DFT results

When an O atom (bonded to 2 In and 1 Ga; 3.61 Å from the defect) at interstitial H (charge +1; as a hydroxyl; nearest metals Ga at 2.3 Å, Ga at 2.5 Å, Ga at 2.6 Å, Ga at 3.0 Å and Ga at 3.2 Å) in amorphous indium-gallium oxide (1:5 In:Ga) is calculated with HSE06 on r2SCAN geometries (remark: such values missed their lab check; a learned potential made the glass; the sign means little, as η is near 1), the C_Q(¹⁷O) is 5.23 MHz.
We ran r2SCAN with semicore states on an O atom (bonded to 3 In and 1 Ga at 1.87 to 2.43 Å) in amorphous indium-gallium oxide (2:1 In:Ga) (non-defective cell, melt-quench realization 8) (remark: such values missed their lab check; a learned potential made the glass) and found that its C_Q(¹⁷O) is -2.99 MHz.
When an O atom (bonded to 1 In and 3 Ga; 3.09 Å from the defect) at an O vacancy (charge +2; the missing O was bonded to 2 In and 1 Ga; nearest metals Ga at 2.0 Å, In at 2.1 Å, In at 2.5 Å, In at 3.0 Å and In at 3.2 Å) in amorphous indium-gallium oxide (1:2 In:Ga) is calculated with DFT-r2SCAN (remark: such values missed their lab check; a learned potential made the glass), the C_Q(¹⁷O) is -3.30 MHz and the electric-field-gradient (EFG) asymmetry η is 0.60.
We ran HSE06 on r2SCAN geometries on an O atom (bonded to 3 Ga; 2.11 Å from the defect) at interstitial H (charge +1; as a hydroxyl; nearest metals Ga at 2.4 Å, Ga at 2.5 Å, Ga at 2.7 Å, Ga at 3.0 Å and Ga at 3.5 Å) in Ga₂O₃ in the amorphous state (remark: such values missed their lab check; a learned potential made the glass; includes a lasting rearrangement of the glass) and found that its C_Q(¹⁷O) is -4.23 MHz.
When an O atom (bonded to 4 In; 3.45 Å from the defect) at an O vacancy with one H 4.1 Å away (charge -1; as H on metal; the missing O was bonded to 2 In and 2 Zn; the metals nearest to the vacant site are Zn at 1.6 Å, In at 1.8 Å, In at 2.5 Å, In at 3.1 Å and Zn at 3.3 Å) in amorphous In-Zn oxide (In:Zn = 1:1) is calculated with HSE06 on r2SCAN geometries (remark: such values missed their lab check; a learned potential made the glass; metals trap two of the electrons, and in HSE06 such forms are almost never as stable as charge +1), the C_Q(¹⁷O) is -3.21 MHz.
We ran HSE06 on r2SCAN geometries on an O atom (bonded to 1 In and 3 Zn; 3.62 Å from the defect) at an O vacancy (charge 0; the missing O was bonded to 3 In and 2 Zn; nearest metals Zn at 1.6 Å, In at 1.9 Å, In at 2.4 Å, Zn at 2.4 Å and In at 2.7 Å) in amorphous In-Zn oxide (In:Zn = 1:2) (remark: such values missed their lab check; a learned potential made the glass; includes a lasting rearrangement of the glass) and found that its C_Q(¹⁷O) is 3.43 MHz.
We ran DFT-r2SCAN on an O atom (bonded to 3 In; 3.46 Å from the defect) at two interstitial H from a split H2 (charge 0; as one H on metal and a hydroxyl; the metals nearest to either H are In at 1.7 Å, In at 2.7 Å, In at 2.8 Å, In at 2.9 Å and In at 3.2 Å) in In₂O₃ in the amorphous state (remark: such values missed their lab check; a learned potential made the glass; includes a lasting rearrangement of the glass) and found that its C_Q(¹⁷O) is 6.37 MHz and its electric-field-gradient (EFG) asymmetry η is 0.36.
When an O atom (bonded to 2 Ga and 1 Zn; 2.88 Å from the defect) at an O vacancy (charge 0; the missing O was bonded to 1 Ga and 3 Zn; nearest metals Ga at 1.6 Å, Zn at 1.7 Å, Zn at 2.6 Å, Zn at 2.8 Å and Ga at 3.2 Å) in amorphous gallium-zinc oxide (1:5 Ga:Zn) is calculated with HSE06 on r2SCAN geometries (remark: such values missed their lab check; a learned potential made the glass), the C_Q(¹⁷O) is 5.82 MHz.
We ran r2SCAN with semicore states on an O atom (bonded to 1 In, 2 Ga and 1 Zn at 1.84 to 2.62 Å) in In-Ga-Zn oxide (amorphous, 3:2:1 metal atomic ratio) (non-defective cell, melt-quench realization 3) (remark: such values missed their lab check; a learned potential made the glass; the sign means little, as η is near 1) and found that its C_Q(¹⁷O) is 2.76 MHz.
When an O atom (bonded to 1 Ga and 2 Zn; 3.30 Å from the defect) at an O vacancy (charge +2; the missing O was bonded to 4 Zn; nearest metals Zn at 2.2 Å, Zn at 2.6 Å, Zn at 2.8 Å, Ga at 3.1 Å and Zn at 3.3 Å) in amorphous gallium-zinc oxide (1:2 Ga:Zn) is calculated with LAK on r2SCAN geometries (remark: such values missed their lab check; a learned potential made the glass; includes a lasting rearrangement of the glass), the C_Q(¹⁷O) is 4.02 MHz.
We ran HSE06 on r2SCAN geometries on an O atom (bonded to 3 Ga; 3.03 Å from the defect) at an O vacancy with one H 2.5 Å away (charge -1; as H on metal; the missing O was bonded to 2 Ga and 1 Zn; the metals nearest to the vacant site are Ga at 1.4 Å, Zn at 1.6 Å, Ga at 2.9 Å, Ga at 3.4 Å and Zn at 3.4 Å) in In-Ga-Zn oxide (amorphous, 2:3:1 metal atomic ratio) (remark: such values missed their lab check; a learned potential made the glass; metals trap two of the electrons, and in HSE06 such forms are almost never as stable as charge +1) and found that its C_Q(¹⁷O) is 4.45 MHz.
We ran HSE06 on r2SCAN geometries on an O atom (bonded to 1 In and 3 Zn; 2.83 Å from the defect) at an O vacancy with one H 2.5 Å away (charge -1; as H on metal; the missing O was bonded to 2 In and 2 Zn; the metals nearest to the vacant site are In at 1.6 Å, In at 1.9 Å, In at 2.5 Å, Zn at 2.5 Å and Zn at 2.8 Å) in In-Ga-Zn oxide (amorphous, 5:1:6 metal atomic ratio) (remark: such values missed their lab check; a learned potential made the glass; it may ionize in a larger cell; metals trap two of the electrons, and in HSE06 such forms are almost never as stable as charge +1; includes a lasting rearrangement of the glass) and found that its C_Q(¹⁷O) is 1.60 MHz.
We ran LAK on r2SCAN geometries on an O atom (bonded to 2 Ga and 1 Zn at 1.87 to 1.96 Å) in In-Ga-Zn oxide (amorphous, 1:2:1 metal atomic ratio) (non-defective cell, melt-quench realization 7) (remark: such values missed their lab check; a learned potential made the glass; the sign means little, as η is near 1) and found that its C_Q(¹⁷O) is 4.93 MHz.
We ran HSE06 on r2SCAN geometries on an O atom (bonded to 3 In and 1 Zn; 3.29 Å from the defect) at an O vacancy (charge 0; the missing O was bonded to 3 In; nearest metals In at 1.8 Å, In at 1.9 Å, In at 2.2 Å, Zn at 3.4 Å and Zn at 3.5 Å) in amorphous indium-zinc oxide (5:1 In:Zn) (remark: such values missed their lab check; a learned potential made the glass; it may ionize in a larger cell; includes a lasting rearrangement of the glass) and found that its C_Q(¹⁷O) is -3.18 MHz.
We ran DFT-r2SCAN on an O atom (bonded to 3 In and 1 Zn; to 2 In and 1 Zn without the defect; 3.32 Å from the defect) at interstitial H (charge -1; as H on metal; nearest metals In at 1.8 Å, In at 1.9 Å, Zn at 2.6 Å, In at 3.2 Å and Zn at 3.5 Å) in amorphous indium-zinc oxide (2:1 In:Zn) (remark: such values missed their lab check; a learned potential made the glass; usually not the lowest form at this charge) and found that its C_Q(¹⁷O) is 6.48 MHz and its electric-field-gradient (EFG) asymmetry η is 0.44.
We ran r2SCAN with semicore states on an O atom (bonded to 2 Ga and 2 Zn at 1.84 to 2.47 Å) in amorphous Ga-Zn oxide (Ga:Zn = 2:1) (defect-free, quenched sample 5) (remark: such values missed their lab check; a learned potential made the glass) and found that its C_Q(¹⁷O) is 3.10 MHz.